Crystal, Case, Method, Remark, Core-level C 1s binding-energy shift (relative to C bonded to 3 H and N in gaseous HfCp(NMe2)3) [eV], Initial-state part of the C 1s shift (relative to C bonded to 3 H and N in gaseous HfCp(NMe2)3) [eV], Final-state (screening) part of the C 1s shift (relative to C bonded to 3 H and N in gaseous HfCp(NMe2)3) [eV]
α-cristobalite SiO2(101) with 4.9 single silanols per nm², "C atom (in C7H12HfNO2; bonded to 3 H and N; one of 2 alike) of the adsorbed product of the step O-Hf(C5H5)(NMe2)2* + H2O2 → O-Hf(C5H5)(NMe2)(OOH)* + HNMe2 (earlier: HfCp(NMe2)3 binds at O-H and loses NMe2 as HNMe2), coverage 0.61 per nm²", r2SCAN ΔSCF on r2SCAN+rVV10 geometries, not checked against measurements; the product may have lower forms, 0.00, 0.37, -0.37